Computed values

formula	symmetry	functional	result
CuGaCl4	P-42c	r2SCAN meta-GGA	1D u_rms(Cu) at 0 K 0.065 Å; 1D u_rms(Ga) at 0 K 0.050 Å; 1D u_rms(Cl) at 0 K 0.066 Å
CuAg₂PO₄	P1	r2SCAN meta-GGA	1D u_rms(Ag) at 0 K 0.049 Å; 1D u_rms(Cu) at 0 K 0.047 Å; 1D u_rms(P) at 0 K 0.043 Å; 1D u_rms(O) at 0 K 0.064 Å
Cd4Te3Se	R3m	r²SCAN+rVV10	1D u_rms(Cd) at 0 K 0.049 Å; 1D u_rms(Te) at 0 K 0.044 Å; 1D u_rms(Se) at 0 K 0.047 Å
GaInBa₂S₅	Cmc2₁	r²SCAN+rVV10	1D u_rms(Ba) at 0 K 0.040 Å; 1D u_rms(In) at 0 K 0.042 Å; 1D u_rms(Ga) at 0 K 0.045 Å; 1D u_rms(S) at 0 K 0.055 Å
ZnMg₂S₃	Cc	r2SCAN meta-GGA	1D u_rms(Mg) at 0 K 0.059 Å; 1D u_rms(Zn) at 0 K 0.048 Å; 1D u_rms(S) at 0 K 0.053 Å
Sn₂ZnMgAs₄	I4̄	r²SCAN+rVV10	1D u_rms(Mg) at 0 K 0.060 Å; 1D u_rms(Zn) at 0 K 0.050 Å; 1D u_rms(Sn) at 0 K 0.039 Å; 1D u_rms(As) at 0 K 0.043 Å
MnZn₂O₃	Cc	r²SCAN+U	1D u_rms(Zn) at 0 K 0.044 Å; 1D u_rms(Mn) at 0 K 0.047 Å; 1D u_rms(O) at 0 K 0.056 Å
BAsO3	P21/c	r²SCAN+rVV10	1D u_rms(B) at 0 K 0.056 Å; 1D u_rms(As) at 0 K 0.041 Å; 1D u_rms(O) at 0 K 0.062 Å
ZnHgSeS	R3m	r²SCAN+rVV10	1D u_rms(Hg) at 0 K 0.048 Å; 1D u_rms(Zn) at 0 K 0.050 Å; 1D u_rms(Se) at 0 K 0.044 Å; 1D u_rms(S) at 0 K 0.054 Å
SrAsO₃	P1	r2SCAN meta-GGA	1D u_rms(Sr) at 0 K 0.044 Å; 1D u_rms(As) at 0 K 0.042 Å; 1D u_rms(O) at 0 K 0.067 Å
indium(III) telluride	Imm2	r²SCAN+rVV10	1D u_rms(In) at 0 K 0.045 Å; 1D u_rms(Te) at 0 K 0.045 Å
Ir₆Bi₄O₁₉	I23	r2SCAN meta-GGA	1D u_rms(Bi) at 0 K 0.041 Å; 1D u_rms(Ir) at 0 K 0.025 Å; 1D u_rms(O) at 0 K 0.055 Å